Re1 Se3 Ta1 Te1 (space group P3m1, #156)
functional: r2SCAN+rVV10
net magnetic moment: 0.12 μB/atom

GdScAlN3 (space group Imm2)
functional: PET-OMat-S+D3(BJ) (machine-learned potential)
formation energy: -1.55 eV/atom

antifluorite beryllium carbide, -1.5% uniaxial strain along [110]
functional: GGA-PBEsol
energy relative to the unstrained cell: 2.423 meV/atom
uniaxial stress, positive in tension: -7.781 GPa

Ag1 Al1 Co1 Cu1 (space group I-4m2, #119)
functional: EAM (force field)
volume: 14.4 Å³/atom